First-principles data

H_O in a-InNbO (In:Nb = 5:1), average over sites; HSE06 (relaxed in HSE06) (remark: a learned potential made the glass; not checked against measurements; the RPA puts such levels lower in energy; single trapped electrons weren't searched, and may be lower in hybrids; some of its traps are shallow in r2SCAN, and may ionise in a larger cell); transition level below conduction band (+1/-1) -0.67 eV; transition level below conduction band (+1/-1, after any downhill hop at each charge) -0.90 eV